Computed values

Task: estimate the PBEsol0 result for orthorhombic B3NP2 (space group #44).
Answer: calculated minimum direct band gap 2.643 eV

Task: estimate the PET-OMAD-S (machine-learned potential) result for cubic intermetallic NbNi3 (space group #223).
Answer: lowest q = 0 optical phonon frequency ν_opt (minus sign if imaginary) 80.48 cm^-1

Q: What does LDA give for HfZrTaN3 (space group C2/c)?
A: The V/N is 11 Å³ per atom.

Task: estimate the SOGGA result for monoclinic aluminum sulfide (Al2S3) (space group #9).
Answer: highest zone-center phonon frequency of the computed cell 500.6 cm^-1

Task: estimate the PBEsol result for hexagonal LaTeF (space group #194).
Answer: E_form -2.7 eV per atom

Task: estimate the r²SCAN result for SnGeSi (space group C2/m) (-1.6% biaxial strain in the (100) plane).
Answer: lattice parameter a 13.81 angstrom, cell parameter along the b axis 4.080 angstrom, c-axis length 5.818 angstrom, ρ 4.887 g/cm^3, mean nearest-neighbour distance 2.460 angstrom and smallest first-neighbour distance of tin 2.591 angstrom

Q: What does LDA give for tetragonal intermetallic Zn2AgGa (space group #123)?
A: The E_form is 0.0 eV per atom.

Q: What does LDA give for hexagonal scandium sulfide (ScS) (space group #194)?
A: The density of states within about 0.2 eV of the Fermi energy is 0.590 states/eV per atom and the avg. Fermi velocity v_F is 4.067 10⁵ m/s.

Task: estimate the HSE06 result for tetragonal MgPbSi2Sb4 (space group #82).
Answer: density of states within about 0.2 eV of the Fermi energy 0.092 states/eV per atom

Task: estimate the HSE06 result for RbNbS3 (space group Amm2).
Answer: calculated energy band gap 0.6 eV

Task: estimate the PBEsol result for tetragonal hafnium germanide (Hf2Ge) (space group #140) (+3% uniaxial strain along [100]) (remark: doubtful).
Answer: density of states within about 0.2 eV of the Fermi energy 0.373 states/eV per atom

Q: What does HSE06+D3(BJ) give for triclinic Sn3PtS4Se2Te2 (space group #1)?
A: The hole effective mass (harmonic mean over directions) is 0.354 m₀ and the enthalpy of mixing ΔH_mix from the Cm end members Pt2S2SeTe and Sn2S2SeTe is -30.14 meV per atom.

Task: estimate the r²SCAN result for monoclinic K2Li4LaAcAs4 (space group #12) (+0.5% biaxial strain in the (001) plane).
Answer: total energy per atom referenced to zero strain 0.278 meV per atom and mean in-plane normal stress in the tension-positive convention 0.348 GPa

Task: estimate the LDA result for tetragonal thallium manganese tin selenide (Tl2MnSnSe4) (space group #121) (on the lattice of Tl2MnSnTe4).
Answer: maximum site-projected spin moment 4.428 μB

Task: estimate the optPBE-vdW result for orthorhombic intermetallic Nb3Ru6InGa2 (space group #71).
Answer: V/N 15 Å³ per atom

Q: What does PBEsol give for K2NiF4-type Ca2SiO4 (space group #139) (remark: without LO-TO splitting)?
A: The top zone-centre optical mode is 738 cm^-1.

Task: estimate the MACE-MPA-0+D3(BJ) (machine-learned potential) result for Ba2HfZrO6 (space group Fm-3m).
Answer: lowest q = 0 optical phonon frequency ν_opt (minus sign if imaginary) 18.59 cm^-1

Task: estimate the N12 result for CsRb3TeSe (space group I212121).
Answer: bulk modulus K 12 GPa

Task: estimate the PBEsol result for tetragonal ordered Rb0.5Na0.5MgP (space group #99) (remark: without LO-TO splitting).
Answer: top zone-centre optical mode 346 cm^-1

Task: estimate the HSE06 result for Pt2AgIn (space group P4/mmm).
Answer: Debye temperature from elastic constants 258.6 K

Q: What does PBEsol give for cubic rubidium sodium aluminum hydride (Rb2NaAlH6) (space group #225)?
A: The hole effective mass (harmonic mean over directions) is 0.913 m₀, the G_H is 22.57 GPa, the VRH-averaged elastic modulus E is 53.38 GPa, the second-order elastic constant C11 is 51.75 GPa, the second-order elastic constant C12 is 16.17 GPa and the second-order elastic constant C44 is 26.46 GPa.

Q: What does r²SCAN give for orthorhombic iron manganese boride (Fe3MnB2) (space group #42) (remark: without LO-TO splitting)?
A: The top zone-centre optical mode is 576 cm^-1.

Q: What does PBEsol give for orthorhombic K2NaI2Br (space group #71) (remark: doubtful)?
A: The hole effective mass (harmonic mean over directions) is 1.073 m₀.

Q: What does PBEsol give for trigonal RbPtO6I (space group #149)?
A: The V/N is 17 Å³ per atom.